Computed values

B-ditantalum pentoxide, chlorine at an interstitial site
functional: DD-RSH-CAM
remark: this charge state isn't settled
distance from the Cl atom to its nearest neighbour, O (charge +5): 1.48 Å
distance from the Cl atom to its nearest neighbour, O (charge +3): 1.56 Å
distance from the Cl atom to its nearest neighbour, O (charge +1): 1.68 Å
distance from the Cl atom to its nearest neighbour, O (charge -1): 2.45 Å

Ru(0001) (bare) against a-Si3N4 terminated by NH2 at 4.3 per nm² and NH at 4.3 per nm², initial uptake of bis(ethylcyclopentadienyl)ruthenium after the inhibitor 3-hexyne (100 Pa; a full layer wherever it stays), p_precursor = 10 Pa
functional: transition-state theory on rev-vdW-DF2//r2SCAN+rVV10 (no better than guessing on published processes)
remark: this method missed its lab check on sticking probabilities; first steps on ideal surfaces, not a film's selectivity; one patch of a glass that a learned potential made; the slab has a lower form; this approach missed its lab check on selectivity; uptake on Ru(0001) is rough; uptake on Si3N4 is rough
log10 of the uptake rate on Ru(0001) over that on Si3N4 (150 °C): 4.5
log10 of the uptake rate on Ru(0001) over that on Si3N4 (250 °C): 3.6
log10 of the uptake rate on Ru(0001) over that on Si3N4 (350 °C): 3.0

gas-phase ion-pair formation e⁻ + Mg(NH2)(OtBu) → Mg(NH2)⁻ + OtBu⁺ (rearranged) + e⁻
functional: PBE0-D3(BJ)//ωB97X-D3(BJ)
remark: not checked against measurements
thermochemical threshold energy at 0 K: 8.83 eV

gaseous GeEt3Cl⁻, doublet, anion of: chlorotriethylgermane
functional: ωB97X-D3(BJ)
remark: the ion is at best metastable
shortest Ge-C distance (center to ligand): 1.984 Å
longest Ge-C distance (center to ligand): 2.041 Å
Ge-Cl distance: 2.746 Å
smallest C-Ge-C angle: 101 degrees
largest C-Ge-C angle: 106 degrees
smallest C-Ge-Cl angle: 89 degrees